Computed values

rhombohedral indium gallium zinc oxide (R3m, rhombohedral), Sr_In defect
functional: DD-RSH-CAM
Sr displacement from the ideal lattice site, charge state +1: 0.19 angstrom